First-principles data

monoclinic Mo2NdO9Sb (space group C2/c, no. 15); DFT (r2SCAN); hole eff. mass (11° from [10−1]) 5.8 m0; hole eff. mass (2° from [101]) 19 m0; m*h,b 41 m0